DFT results

Calculations on BaGa2O4 (Cmc21) with DFT-r2SCAN yield a wavenumber of the most intense infrared band of 654 cm-1, an infrared intensity I_IR of the strongest IR-active phonon of 487 km/mol, a combined IR intensity of all vibrational modes of 3821 km/mol and a highest longitudinal-optic (LO) polar mode frequency of 834 cm-1.
Calculations on Ba3Si6O12N2 (P-3) with DFT-r2SCAN yield a wavenumber of the most intense infrared band of 905 cm-1, an infrared intensity I_IR of the strongest IR-active phonon of 6804 km/mol, a combined IR intensity of all vibrational modes of 17237 km/mol and a highest longitudinal-optic (LO) polar mode frequency of 1129 cm-1.
Calculations on trigonal Rb2NbF6 (P-3m1, No. 164) with r2SCAN and HSE06 yield a wavenumber of the most intense infrared band of 520 cm-1, an infrared intensity I_IR of the strongest IR-active phonon of 1184 km/mol, a combined IR intensity of all vibrational modes of 2128 km/mol and a highest longitudinal-optic (LO) polar mode frequency of 607 cm-1.
Calculations on monoclinic Ag3ZnF6 (P21/c, No. 14) with r2SCAN and HSE06 yield a wavenumber of the most intense infrared band of 398 cm-1, an infrared intensity I_IR of the strongest IR-active phonon of 359 km/mol, a combined IR intensity of all vibrational modes of 2118 km/mol and a highest longitudinal-optic (LO) polar mode frequency of 476 cm-1.
With r2SCAN+U and HSE06, we obtain for NiFeO3 (R3) a wavenumber of the most intense infrared band of 474 cm-1, an infrared intensity I_IR of the strongest IR-active phonon of 949 km/mol, a combined IR intensity of all vibrational modes of 3478 km/mol and a highest longitudinal-optic (LO) polar mode frequency of 618 cm-1.
With r2SCAN+U and HSE06, we obtain for tetragonal Ba2HfMoO6 (I4/mmm, No. 139) a wavenumber of the most intense infrared band of 194 cm-1, an infrared intensity I_IR of the strongest IR-active phonon of 3731 km/mol, a combined IR intensity of all vibrational modes of 13131 km/mol and a highest longitudinal-optic (LO) polar mode frequency of 714 cm-1.
Calculations on monoclinic CaV3O5 (P21/m, No. 11) with r2SCAN+U and HSE06 yield a wavenumber of the most intense infrared band of 462 cm-1, an infrared intensity I_IR of the strongest IR-active phonon of 2055 km/mol, a combined IR intensity of all vibrational modes of 10433 km/mol and a highest longitudinal-optic (LO) polar mode frequency of 753 cm-1.
Calculations on monoclinic EuSnF7 (P21, No. 4) with r2SCAN and HSE06 yield a wavenumber of the most intense infrared band of 555 cm-1, an infrared intensity I_IR of the strongest IR-active phonon of 408 km/mol, a combined IR intensity of all vibrational modes of 2618 km/mol and a highest longitudinal-optic (LO) polar mode frequency of 642 cm-1.
With DFT-r2SCAN, we obtain for orthorhombic La2HfSe5 (Pnma, No. 62) a wavenumber of the most intense infrared band of 168 cm-1, an infrared intensity I_IR of the strongest IR-active phonon of 471 km/mol, a combined IR intensity of all vibrational modes of 2443 km/mol and a highest longitudinal-optic (LO) polar mode frequency of 222 cm-1.
With r2SCAN+rVV10 and r2SCAN, we obtain for orthorhombic Mg4Te3S (Pmm2, No. 25) a wavenumber of the most intense infrared band of 284 cm-1, an infrared intensity I_IR of the strongest IR-active phonon of 434 km/mol, a combined IR intensity of all vibrational modes of 2460 km/mol and a highest longitudinal-optic (LO) polar mode frequency of 356 cm-1.
Calculations on monoclinic MgMnTi(PO4)3 (Cc, No. 9) with PBEsol+U yield a wavenumber of the most intense infrared band of 894 cm-1, an infrared intensity I_IR of the strongest IR-active phonon of 2079 km/mol, a combined IR intensity of all vibrational modes of 21486 km/mol and a highest longitudinal-optic (LO) polar mode frequency of 1236 cm-1.
Calculations on CdBeSe2 (Pmc21) with DFT-r2SCAN yield a wavenumber of the most intense infrared band of 363 cm-1, an infrared intensity I_IR of the strongest IR-active phonon of 461 km/mol, a combined IR intensity of all vibrational modes of 1443 km/mol and a highest longitudinal-optic (LO) polar mode frequency of 537 cm-1.